rev-vdW-DF2 predicts that the CH₃I/Mo(321) adsorption system (remark: this method missed its lab check) has a ΔE_ads (negative for stable adsorption) of -1.31 eV and a formation energy relative to CH₄(g), HI(g) and H₂(g) of -0.65 eV.
r2SCAN gives hydrogen interstitial (H_i) in low-density amorphous InGaZnO₄, density 4.75 g/cc (net charge -1, bond lengths: H-Zn 1.72 Å, H-In 2.20/2.21 Å, closest H-O contact: 2.37 Å) (remark: a learned potential made the glass; this method's wavenumbers just missed their lab check) an ω_max of H (harmonic) of 1331 1/cm and a Bader atomic charge of H of -0.48 e.